When MoTaZr6Sr8O24 (P-1) is calculated with r2SCAN meta-GGA, the mean atomic volume is 13.7 Å³ per atom.

When Li3Au2Ge2 (R-3m) is calculated with r2SCAN meta-GGA, the mass density is 8.19 g/cm³, the energy relative to the most stable decomposition products is 0 meV/atom, the crystal binding energy relative to isolated atoms is 3.21 eV atom⁻¹ and the electronic DOS g(EF) is 0.15 per eV per atom.

When Co3MnTi2 (R-3m) is calculated with r2SCAN meta-GGA, the bulk modulus is 151 GPa.

When Be4PoSe3 (Pm) is calculated with r2SCAN+rVV10, the shear modulus μ is 49 GPa and the modulus of elasticity is 121 GPa.

We ran r2SCAN meta-GGA on Ba8V15ReO40(SeO3)8 (Pm) (remark: the magnetic order is undecided) and found that its largest atomic magnetic moment is 0.32 μ_B, its saturation magnetisation μ_0M_s is 0.02 T and its spin polarization ratio at the Fermi energy (absolute value) is 70 %.

When NiSnO3 (R3c) (ion: O, by: vacancy, directions: 3) is calculated with a learned potential (on structures that it relaxed and DFT didn't), the MLIP migration energy for three-dimensional vacancy-mediated O diffusion is 1.02 eV.

When SnTi3C (Cmcm) is calculated with r2SCAN meta-GGA, the formation enthalpy is -0.71 eV atom⁻¹.

We ran r2SCAN meta-GGA on PtNi (I41/amd) and found that its calculated energy gap is 0.00 eV. As measured, Pt0.5Ni0.5 (alloy, disordered fcc, Fm-3m) has a band gap of 0 eV (a metal, no gap).

When Ga18GdB5N24 (P1) is calculated with HSEsol, the formation enthalpy is -0.65 eV atom⁻¹.

We ran r2SCAN meta-GGA on TaSrCs2O4F (Cmcm) and found that its r2SCAN-calculated ε_inf is 2.81.

We ran r2SCAN meta-GGA on GaSi3C3N (Pmm2) and found that its hydrogenic donor binding energy is 44.1 meV, its effective donor Bohr radius aD is 16.1 Å and its total (electronic + ionic) dielectric constant ε0 for screening of a point charge is 10.1.

We ran r2SCAN meta-GGA on GaMo3Si5 (C2) and found that its calculated energy gap is 0.00 eV.

When the (001) surface of Pb2RbI4Br (C2/m) is calculated with band alignment in G0W0 (on r2SCAN's bands) (remark: about 1.3 eV less on a face of like energy), the G₀W₀ minimum band-edge margin for overall water splitting at neutral pH on the lowest-energy surface is 1.03 eV.

We ran r2SCAN meta-GGA on the (110) surface of Os4Ta5Li (C2/m) and found that its surface energy per unit area is 2.52 J m⁻².

We ran r2SCAN meta-GGA on the (211) surface of Al2SiSe (I-42d) and found that its surface energy per unit area is 0.85 J m⁻².

When a neutral O vacancy in TiScLiO4 (P4122) (O-rich) is calculated with r2SCAN meta-GGA, the ΔEf is 6.65 eV.

When AgKF2 (R-3m) is calculated with r2SCAN meta-GGA, the formation enthalpy is -2.02 eV atom⁻¹.

We ran derived from HSE06, and from the study of self-trapping (r2SCAN, with the carrier's self-interaction removed), with any spin-orbit correction on GaRb2O2F (Pna21) and found that its calculated band gap (including any spin-orbit correction) minus the self-trapped hole level depth is 2.35 eV.

When Ir3RuSc4Ba (P4/nmm) is calculated with r2SCAN meta-GGA, the mean atomic volume is 20.5 Å³ per atom.

We ran r2SCAN meta-GGA on the (103) surface of Mo2La3N6 (I4/mmm) and found that its surface energy per unit area is 1.30 J m⁻².

When monazite LaPO4 is calculated with HSE06 hybrid DFT, the low-frequency dielectric constant is 12.0. When it is measured, the static permittivity is 11.1 (ceramic, microwave frequency).

When the (101) surface of BaBr2F8 (I-4) is calculated with r2SCAN meta-GGA (remark: may be polar), the surface energy per unit area is 0.34 J m⁻².

When TiPbO3 (R-3) is calculated with r2SCAN meta-GGA, the mass density is 6.15 g/cm³, the energy relative to the most stable decomposition products is 20 meV/atom and the crystal binding energy relative to isolated atoms is 5.73 eV atom⁻¹. In experiments on TiPbO3 (P4mm), the density is 7.96 g/cm³.

When PtMg2O4 (P1) is calculated with the study of doping limits (r2SCAN, against HSE06's band edges), the p-type Fermi-level pinning energy above the valence-band maximum is 0.74 eV.

We ran r2SCAN+U on Ca8Mo7O32As (P-4) and found that its mass density is 4.24 g/cm³, its energy relative to the most stable decomposition products is 26 meV/atom and its electronic DOS g(EF) is 0.24 per eV per atom.

We ran r2SCAN+rVV10 on Mg24Cs2Te25 (I-4m2) and found that its calculated energy gap is 1.96 eV.

When La12OCl34 (Pm) is calculated with r2SCAN meta-GGA, the modulus of elasticity is 42 GPa.

When Zr7C6 (R-3) is calculated with r2SCAN meta-GGA, the mass density is 6.41 g/cm³, the energy relative to the most stable decomposition products is -10 meV/atom, the crystal binding energy relative to isolated atoms is 7.57 eV atom⁻¹ and the electronic DOS g(EF) is 0.17 per eV per atom.

We ran r2SCAN meta-GGA on NbTlO3 (P1) and found that its mass density is 7.51 g/cm³, its energy relative to the most stable decomposition products is -31 meV/atom and its crystal binding energy relative to isolated atoms is 5.71 eV atom⁻¹.

We ran HSE06 hybrid DFT on Ta2ZrO7 (Cm) and found that its calculated energy gap is 4.45 eV.

We ran DFT (PBEsol) on Co4Ni3Pt8 (I4/mmm) and found that its formation enthalpy is -0.09 eV atom⁻¹.

When AlNi2Li (Fm-3m) is calculated with r2SCAN meta-GGA, the mass density is 5.64 g/cm³, the energy relative to the most stable decomposition products is 20 meV/atom, the crystal binding energy relative to isolated atoms is 3.98 eV atom⁻¹ and the electronic DOS g(EF) is 0.34 per eV per atom.